compound, case, functional, remark, nitrogen–hafnium–nitrogen angle [°]
gaseous HfCp2(NH2)2⁻, "doublet, anion of: diamidobis(cyclopentadienyl)hafnium", ωB97X-D3(BJ), more diffuse functions might bind the anion more; the ion is at best metastable, 81